Computed values

Within GGA-PBEsol, a neutral Ru vacancy defect in Co3Ru [P-6m2] (simulation box of 36 atoms) (remark: doubtful) is found to have a total spin moment ms of the cell of 36.66 μB.
A Pd substitutional on Zn in LiNbO3-type zinc tin trioxide [R3c] (1 out of 8) was studied in optB86b-vdW (remark: doubtful: it includes the strain energy of another functional's geometry), where its ΔE_sub equals 3.5 eV.